Simulation summary

## Bi2SSeTe [#160]
PBE+D3(BJ) results
theoretical smallest direct gap: 0.207 eV

## LiC(1 0 0) surface [#71], 10.9 Å thick
HSE06@PBE results
theoretical smallest direct gap: 4.700 eV

## SiSn(10-10) surface [#186], 3.7 Å thick hydrogen-passivated film
HSE06@PBE results
theoretical smallest direct gap: 2.120 eV

## Si3As3N(0001) surface [#176], 7.7 Å thick
HSE06@PBE results
theoretical smallest direct gap: 1.263 eV

## lead sulphide, (110)-oriented film, roughly 8 Å in thickness, outermost Pb sites occupied by Zn
HSE06 hybrid DFT results
theoretical smallest direct gap: 1.618 eV

## aluminium niobate [#4]
HSE06 hybrid DFT results
theoretical smallest direct gap: 4.211 eV

## silicon dioxide, (0001)-oriented film, roughly 7 Å in thickness, outermost O sites occupied by Se
HSE06@PBE results
theoretical smallest direct gap: 3.446 eV

## SnGeSeTe [#160]
HSE03 results
theoretical smallest direct gap: 0.252 eV

## GaAl2As3(0 1 0) surface [#44], 12.1 Å thick
HSE06@PBE results
theoretical smallest direct gap: 2.269 eV

## silicon nitride, (0001)-oriented film, roughly 7 Å in thickness, outermost N sites occupied by Sb
HSE06@PBE results
theoretical smallest direct gap: 2.344 eV

## YAlO3 [R-3c]
HSE06 hybrid DFT results
theoretical smallest direct gap: 6.867 eV

## CdZnTe2 [R3m]
DFT (PBE) results
theoretical smallest direct gap: 0.617 eV